transition-state theory on rev-vdW-DF2//r²SCAN+rVV10 run on otherwise Br-saturated Si(001)(2×1), reaction Si2H6(g) → Si2H5* + H* (dissociative adsorption) at the two atoms of one dimer (bare Si and bare Si), 2.36 nm² surface cell (remark: r2SCAN+rVV10 missed its lab check on barriers) finished: log10 k (s⁻¹) for barrier crossing from the adsorbed state, 800 °C = 11.4, log10 k (s⁻¹) for barrier crossing from the adsorbed state, 1000 °C = 11.5
transition-state theory on HSE06-D3(BJ)//r²SCAN+rVV10 run on amorphous SiO₂ with an areal OH density of 4.1 groups/nm², reaction O-SiHMe(OEt)* + H2O → O-SiHMe(OH)* + EtOH (co-reactant's ligand exchange; following O-H* + SiHMe(OEt)2 → O-SiHMe(OEt)* + EtOH; the grafted Si is bonded to one O of the surface), 1.45 nm² surface cell (remark: r2SCAN+rVV10 missed its lab check on barriers; one patch of a glass that a learned potential made) finished: log10 k (s⁻¹) for barrier crossing from the adsorbed state, 300 °C = 3.2, log10 k (s⁻¹) for barrier crossing from the adsorbed state, 400 °C = 4.3
transition-state theory on rev-vdW-DF2//r²SCAN+rVV10 run on H-covered Si(110) surface, apart from the reacting sites, reaction CH3* + H* → CH4(g) (recombinative desorption) at two top atoms that surface each other across a trough (Ge-CH3 and Ge-H), 1.25 nm² surface cell (remark: r2SCAN+rVV10 missed its lab check on barriers; a state with two lone dangling bonds may have a lower, spin-polarized form) finished: base-10 logarithm of the rate constant (s⁻¹) at 400 °C, with the start of the path as the reference state = -2.6, base-10 logarithm of the rate constant (s⁻¹) at 600 °C, with the start of the path as the reference state = 1.0, base-10 logarithm of the rate constant (s⁻¹) at 800 °C, with the start of the path as the reference state = 3.3, base-10 logarithm of the rate constant (s⁻¹) at 1000 °C, with the start of the path as the reference state = 4.8